First-principles data

Calculations on the (100) surface of CoCuAl2 (Pmn21) (8.3 Å film) with DFT (LDA) yield a workfunction of 4.7 eV.
Calculations on the (100) face of niobium(IV) oxide (NbO₂) (C2/m) (6.2 Å slab) with DFT (LDA) yield a workfunction of 3.1 eV.
With DFT-r2SCAN, we obtain for the Ta₆Mo(001) surface (C2/m) (21.7 Å slab) a workfunction of 3.8 eV.
Calculations on a 2D sheet of NbWS₃Se with DFT (LDA) (remark: doubtful) yield a workfunction of 6.1 eV.
Calculations on the NbW₂Mo(010) surface (Imm2) (4.5 Å slab) with DFT-PBEsol yield a workfunction of 4.6 eV.
Calculations on I_S (next to 2 Hf and 1 Te) in a sheet of ordered HfTe₁.₅S₁.₅ (1 in every 12 substituted) with DFT-r2SCAN (remark: doubtful) yield a workfunction of 4.8 eV.
Calculations on the Ti₂CN(101̄0) surface (R3̄m) (5.2 Å slab) with rev-vdW-DF2 yield a workfunction of 4.2 eV.
Calculations on a 2D sheet of Fe₂AsCl (P4mm) (1L) with DFT-PBEsol (remark: doubtful) yield a workfunction of 5.2 eV.